C10H8N6 (P21/c), +2.25% shear strain between [100] and [010]
functional: r2SCAN+D3(BJ)
remark: doubtful
hole effective mass m$_h$* harmonically averaged over directions: 3.254 m_0

YSc2GaN4 (Pmmm)
functional: r2SCAN
volume: 12 Å³/atom

Ga$_4$Al$_2$P$_3$As$_3$ (Pm), under uniaxial strain of +2.4% in the [100] direction
functional: PBEsol+D3(BJ)
calculated E$_{gap}$: 1.0 eV

TaSn (F$\bar{4}$3m)
functional: LDA
E$_f$: 1.8 eV per atom

Li$_7$TaO$_6$ (R3), +1% biaxial strain parallel to (10$\bar{1}$0)
functional: WC
calculated E$_{gap}$: 4.5 eV

Ba3SSe2 (Immm)
functional: GLLB-SC
calculated E$_{gap}$: 4.1 eV

PtNi$_2$Si (I$\bar{4}$m2)
functional: r2SCAN
E$_f$: -0.4 eV per atom

Bi$_2$TeO$_6$ (Cmce), at 9 gigapascals
functional: DD-r2SCANH
calculated E$_{gap}$: 3.5 eV

CsIBr$_6$ (C2/m)
functional: WC
remark: doubtful
hole effective mass m$_h$* harmonically averaged over directions: 0.407 m_0

PdInSn (R3m)
functional: LDA
remark: doubtful: it includes the strain energy of another functional's geometry
E$_f$: -0.2 eV per atom

Hf2TiWNi2Si6 (Cm)
functional: SevenNet-0 (machine-learned potential)
volume: 15 Å³/atom

LaGdNi$_4$Ga$_2$ (P$\bar{6}$m2)
functional: PBEsol+U
net magnetic moment μ: 0.9 μ_B/atom